{"compound": "Fe6Co5Ni", "space_group": "Cmmm, no. 65", "system": "biaxially strained by -0.5% in the (001) plane", "method": "r2SCAN", "lattice constant a [Å]": 3.999, "lattice constant b [Å]": 11.99, "lattice constant c [Å]": 5.703, "density [g/cm³]": 8.360, "mean distance to the nearest neighbour [Å]": 2.447, "shortest distance from Co to its first shell of neighbours [Å]": 2.443}
{"compound": "WMo2ReS8", "space_group": "Imm2, no. 44", "system": "biaxially strained by +2.4% in the (010) plane", "method": "PBE+D3(BJ)", "lattice constant a [Å]": 3.216, "lattice constant b [Å]": 23.87, "lattice constant c [Å]": 5.576, "density [g/cm³]": 6.352, "mean distance to the nearest neighbour [Å]": 2.405, "shortest distance from Mo to its first shell of neighbours [Å]": 2.414}
{"compound": "HfO2", "space_group": "P42/nmc, no. 137", "method": "PET-OMat-S (machine-learned potential)", "lowest optical phonon at the zone centre (negative if imaginary) [cm⁻¹]": 54.28}
{"compound": "BaPbSn2O6", "space_group": "P4/mmm", "system": "+1% uniaxial strain along [001], other dimensions held", "method": "PBE0", "calculated smallest direct gap [eV]": 4.047}
{"compound": "GaAlN2", "space_group": "P-4m2, no. 115", "method": "PBEsol", "remark": "without LO-TO splitting", "highest zone-center phonon frequency [cm⁻¹]": 767}
{"compound": "PF4Br", "space_group": "P4/nmm, no. 129", "method": "PBE", "density [g/cm³]": 2.666, "mean distance to the nearest neighbour [Å]": 1.802, "lattice constant a [Å]": 6.501, "lattice constant c [Å]": 5.507, "mean distance from the Br site to its 20 nearest neighbours [Å]": 3.518}
{"compound": "BiNbO4", "space_group": "Cmmm, no. 65", "system": "under 12 GPa", "lab value": "BiNbO4 (phase not stated) at ambient pressure: band gap 2.6 eV", "method": "PBEsol", "calculated band gap [eV]": 1.01}
{"compound": "PbBr2", "space_group": "Cmce, no. 64", "system": "biaxially strained by +0.5% in the (001) plane", "lab value": "unstrained PbBr2 (orthorhombic, Pnma): density 6.63 g/cm³", "method": "rev-vdW-DF2", "lattice constant a [Å]": 4.483, "lattice constant b [Å]": 7.579, "lattice constant c [Å]": 12.92, "density [g/cm³]": 5.553, "mean distance to the nearest neighbour [Å]": 3.054, "shortest distance from Pb to its first shell of neighbours [Å]": 3.054}
{"compound": "Mg3ZnO4", "space_group": "Pm-3m, no. 221", "method": "PET-MAD-S 1.6 (machine-learned potential)", "volume [Å³ per atom]": 9.4}
{"compound": "ZrGeO4", "space_group": "C2/m, no. 12", "system": "lattice parameters set to ZrTiO4 values", "method": "MACE-MPA-0 (machine-learned potential)", "lowest optical phonon at the zone centre (negative if imaginary) [cm⁻¹]": 38.45}
{"compound": "PdAu", "space_group": "R-3m", "system": "+0.8% biaxial strain in the (0001) plane", "method": "EAM (force field)", "lowest optical phonon at the zone centre (negative if imaginary) [cm⁻¹]": 71.44}
{"compound": "La2VCo16", "space_group": "R3m, no. 160", "method": "PBE", "lattice constant a [Å]": 8.410, "lattice constant c [Å]": 12.25}